Calculated properties

1. cubic Ti5Ir3 (Im-3m, #229): HSE06 hybrid DFT calculated bandgap 0.00 eV
2. trigonal KFeAlH6 (P312, #149): r2SCAN meta-GGA calculated bandgap 1.73 eV
3. monoclinic In5P2N2Sb (C2, #5): HSE06 hybrid DFT calculated bandgap 0.16 eV
4. WMoSSe3 (P21/m), at 1.5 GPa: HSE06@PBE calculated bandgap 1.21 eV